intermetallic Ti4Co5Ni [P4/mmm], +1.6% [100] uniaxial strain / DFT-PBE / uniaxial stress, positive in tension 1.873 GPa
In2GaAlO6 [P-6m2], +3% uniaxial strain along [11-20], other dimensions held / DFT (LDA) / uniaxial stress, positive in tension 8.583 GPa
intermetallic MgPd3 [Cmmm], -1.2% [001] uniaxial strain / DFT-PBE / uniaxial stress, positive in tension -0.939 GPa
β-Si3N4 [P63/m], under uniaxial strain of +2% in the [1-100] direction, other dimensions fixed / DFT-PBE / uniaxial stress, positive in tension 7.933 GPa
CuAu-ordered GaAlN2, under uniaxial strain of +3% in the [001] direction, other dimensions fixed / DFT (LDA) (remark: doubtful) / uniaxial stress, positive in tension 8.560 GPa
strontium cobalt phosphide (SrCo2P2) [I4/mmm], under uniaxial strain of +1.6% in the [001] direction, other dimensions fixed / DFT-PBEsol (remark: doubtful) / uniaxial stress, positive in tension 1.478 GPa
Cs2SnGeI6 [P4/m], -3% uniaxial strain along [001] / DFT-PBE / uniaxial stress, positive in tension -1.037 GPa
gamma-CuBr [F-43m], +1% [111] uniaxial strain / DFT-PBEsol (remark: doubtful) / uniaxial stress, positive in tension 0.478 GPa